Simulation summary

compound, symmetry, functional, result
NaAmO2(CO3), P63/mmc, r²SCAN, net magnetic moment μ 0.5 μB/atom
CaMnGa4, Pmma, r²SCAN, volume per atom 18 Å³/atom
ScZr2Sn, Cmcm, r²SCAN, unscreened Drude plasma energy 2.09 eV; lowest unscreened intraband plasma energy over electric-field directions 1.05 eV; first (lowest) plasmon energy 15.43 eV; plasmonic figure of merit −ε′/ε″ at 633 nm 0.01; αs (opaque sample) 44 %; visible light transmittance of a 10 nm film 25 %
PdAuZn4, C2/m, r²SCAN, volume-specific absorption cross-section σ_abs/V of a small sphere in H₂O (400–700 nm) 22 μm²/μm³; volume-specific absorption cross-section σ_abs/V of a small sphere in H₂O (700–1350 nm) 2.1 μm²/μm³
EuCuGa2, Cmcm, r²SCAN, volume per atom 20 Å³/atom
KBiVBr6, P-31c, r²SCAN+U+rVV10, electron DOS effective mass 4.0 m_0; effective density of states at the conduction band edge at 300 K 2e+20 cm^-3; energy offset of the next same-spin conduction band 0.00 eV; energy distance to the bottom of the conduction band of opposite spin 0.04 eV; effective mass of a hole (m*h) 11 m_0; mdh* 5.0 m_0
TaVSn, I4mm, r²SCAN, modulus of the V atomic spin moment with SO coupling 0.23 μB
(XeF2)(N2O4), P-1, r²SCAN+rVV10, stiffness matrix element C11 30.2 GPa; stiffness matrix element C12 8.3 GPa; stiffness matrix element C13 9.5 GPa; stiffness matrix element C22 22.1 GPa; stiffness matrix element C23 10.7 GPa; stiffness matrix element C33 22.4 GPa